r²SCAN+rVV10 gives TlBaTeBr (space group R-3m) a mean Bader effective charge Q_B of Tl of 0.41 e, a mean Bader effective charge Q_B of Ba of 1.49 e, a mean Bader effective charge Q_B of Te of -1.10 e and a mean Bader effective charge Q_B of Br of -0.79 e.

r2SCAN gives Pd5PtGa2 (space group Pbam) a mean Bader effective charge Q_B of Pd of -0.20 e, a mean Bader effective charge Q_B of Pt of -0.53 e and a mean Bader effective charge Q_B of Ga of 0.76 e.